According to DFT (r2SCAN), migration of the As interstitial in zircon-type ZrSiO4 (path: the lowest for long-range travel along one line, charge +3) (remark: a rival form or path lies close; not checked against measurements) has a migration volume (positive if pressure raises the barrier) of -0.4 Å³, a slope of the migration barrier with tensile biaxial strain in the (001) plane of 41 meV/% and a slope of the migration barrier with tensile strain under uniaxial stress along [100] of 20 meV/%. At the hybrid DFT (HSE06) level, migration of the Mn interstitial in bixbyite Y2O3 (path: the lowest for long-range travel, charge +2) (remark: a rival form or path lies close; not checked against measurements) shows a migration volume (positive if pressure raises the barrier) of -0.7 Å³. At the DFT (r2SCAN) level, migration of the As interstitial in rhombohedral AlLaO3 (path: the lowest for long-range travel, charge +3) (remark: rough, as the host's stress is far from linear; an unconfirmed saddle; not checked against measurements) shows a migration volume (positive if pressure raises the barrier) of -0.3 Å³, a slope of the migration barrier with tensile biaxial strain in the (001) plane of 6 meV/%, a slope of the migration barrier with tensile strain under uniaxial stress along [100] (minimum over orientations) of -72 meV/% and a slope of the migration barrier with tensile strain under uniaxial stress along [100] (maximum over orientations) of 138 meV/%. At the DFT (r2SCAN) level, vacancy-mediated vanadium diffusion on the W sublattice in bcc W (path: the lowest for long-range travel) (remark: a rival form or path lies close; the same calculation in PBEsol missed its lab check) shows a migration volume (positive if pressure raises the barrier) of 0.7 Å³, a slope of the migration barrier with tensile biaxial strain in the (110) plane (minimum over orientations) of -79 meV/%, a slope of the migration barrier with tensile biaxial strain in the (110) plane (maximum over orientations) of 48 meV/%, a slope of the migration barrier with tensile strain under uniaxial stress along [100] (minimum over orientations) of -8 meV/% and a slope of the migration barrier with tensile strain under uniaxial stress along [100] (maximum over orientations) of -3 meV/%. At the DFT (r2SCAN) level, migration of the Zr interstitial in zinc-blende SiC (path: the lowest for long-range travel, charge +2) (remark: a change of spin could lower the barrier; a rival form or path lies close; a doubtful electronic state; not checked against measurements) shows a migration volume (positive if pressure raises the barrier) of 2.9 Å³, a slope of the migration barrier with tensile biaxial strain in the (001) plane (minimum over orientations) of -67 meV/%, a slope of the migration barrier with tensile biaxial strain in the (001) plane (maximum over orientations) of -41 meV/%, a slope of the migration barrier with tensile strain under uniaxial stress along [110] (minimum over orientations) of -85 meV/% and a slope of the migration barrier with tensile strain under uniaxial stress along [110] (maximum over orientations) of 42 meV/%. According to DFT (PBEsol), migration of the Mo_Pt–V_Pt pair in Pt [Fm-3m] (path: the lowest for long-range travel) (remark: an unconfirmed saddle; this method missed its lab check) has a migration volume (positive if pressure raises the barrier) of 3.4 Å³, a slope of the migration barrier with tensile biaxial strain in the (111) plane (minimum over orientations) of -68 meV/%, a slope of the migration barrier with tensile biaxial strain in the (111) plane (maximum over orientations) of -28 meV/%, a slope of the migration barrier with tensile strain under uniaxial stress along [100] (minimum over orientations) of -111 meV/% and a slope of the migration barrier with tensile strain under uniaxial stress along [100] (maximum over orientations) of 40 meV/%. According to DFT (PBEsol), As migration by the interstitial mechanism in BN [F-43m] (path: the lowest for long-range travel, charge -1) (remark: a rival form or path lies close; not checked against measurements) has a migration volume (positive if pressure raises the barrier) of 0.1 Å³, a slope of the migration barrier with tensile biaxial strain in the (001) plane (minimum over orientations) of -224 meV/%, a slope of the migration barrier with tensile biaxial strain in the (001) plane (maximum over orientations) of 277 meV/%, a slope of the migration barrier with tensile strain under uniaxial stress along [110] (minimum over orientations) of -162 meV/% and a slope of the migration barrier with tensile strain under uniaxial stress along [110] (maximum over orientations) of 195 meV/%. At the DFT (r2SCAN) level, C migration by the interstitial mechanism in zinc-blende InP [F-43m] (path: the lowest for long-range travel, charge +2) (remark: a rival form or path lies close; this method missed its lab check) shows a migration volume (positive if pressure raises the barrier) of -3.2 Å³, a slope of the migration barrier with tensile biaxial strain in the (001) plane (minimum over orientations) of -37 meV/%, a slope of the migration barrier with tensile biaxial strain in the (001) plane (maximum over orientations) of 111 meV/%, a slope of the migration barrier with tensile strain under uniaxial stress along [110] (minimum over orientations) of -41 meV/% and a slope of the migration barrier with tensile strain under uniaxial stress along [110] (maximum over orientations) of 90 meV/%. According to DFT (PBEsol), migration of the Be interstitial in sinoite (Si2N2O) (path: the lowest for long-range travel along one line, charge +2) (remark: a rival form or path lies close; not checked against measurements) has a migration volume (positive if pressure raises the barrier) of -21.2 Å³, a slope of the migration barrier with tensile biaxial strain in the (001) plane of 266 meV/% and a slope of the migration barrier with tensile strain under uniaxial stress along [100] of 0 meV/%. At the DFT (PBEsol) level, Nb migration by the vacancy mechanism in rock-salt ZrN [Fm-3m] (path: the lowest for long-range travel, on Zr's site, paired with a vacancy of Zr) (remark: a rival form or path lies close; not checked against measurements) shows a migration volume (positive if pressure raises the barrier) of 7.7 Å³, a slope of the migration barrier with tensile biaxial strain in the (001) plane (minimum over orientations) of -359 meV/%, a slope of the migration barrier with tensile biaxial strain in the (001) plane (maximum over orientations) of -135 meV/%, a slope of the migration barrier with tensile strain under uniaxial stress along [100] (minimum over orientations) of -150 meV/% and a slope of the migration barrier with tensile strain under uniaxial stress along [100] (maximum over orientations) of 38 meV/%. At the DFT (PBEsol) level, migration of the In interstitial in cubic GaP (path: the lowest for long-range travel, charge +1) (remark: a rival form or path lies close; not checked against measurements) shows a migration volume (positive if pressure raises the barrier) of -1.1 Å³, a slope of the migration barrier with tensile biaxial strain in the (001) plane (minimum over orientations) of -6 meV/%, a slope of the migration barrier with tensile biaxial strain in the (001) plane (maximum over orientations) of 31 meV/%, a slope of the migration barrier with tensile strain under uniaxial stress along [110] (minimum over orientations) of -33 meV/% and a slope of the migration barrier with tensile strain under uniaxial stress along [110] (maximum over orientations) of 48 meV/%.